## sigma-5 (210)[001] symmetric tilt grain boundary in fcc Cu with Pb impurity, one solute atom per 0.86 nm²
r²SCAN results
remark: this method missed its lab check
segregation energy from a substitutional site in bulk Cu (negative if bound) (most stable site): -1.19 eV